DFT results

Sc2Co3Ga (R-3m), Zr substitutional on Sc, 1 out of 8 | LDA | N(E) within ~0.4 eV of EF: 1.191 states/eV per atom
Hf2AsP(11-20) surface (R3m), 5.5 Å thick layer | PBEsol | E_surf: 1.92 J m⁻²
Co3In2O8 (C2/m) | r2SCAN | magnetization M: 0.08 μB/atom
HfMoO4 (I41/amd), Bi substitutional on Mo, 1 out of 4 | BLYP | M_tot per cell: 5 μB | maximum site-projected spin moment: 1.494 μB